| formula | symmetry | case | theory | remark | transition level above valence band (+2/+1) [eV] | transition level below conduction band (+2/+1) [eV] |
|---|---|---|---|---|---|---|
| 4H-SiC | P63mc | Ge on Si's site next to interstitial O | HSE06 | at or just beyond a band edge in HSE06 | -0.07 | 3.21 |